DFT results

r²SCAN gives a germanium–oxygen defect pair (Ge_{Si}–O_{N}) in β-silicon nitride (+1 charge state, on the 3-fold coordinated N site (N–Si = 1.73 Å)) (remark: such values missed their lab check) a mean initial-state N 1s binding energy shift of 2 atoms at 3.1 Å from the defect centre, relative to the pristine crystal of 0.69 eV, a mean initial-state N 1s binding energy shift of 2 atoms at 3.5 Å from the defect centre, relative to the pristine crystal of 0.66 eV and an initial-state N 1s core-level shift ΔEB with respect to the perfect crystal for the atom at 3.6 Å from the defect centre of 0.67 eV.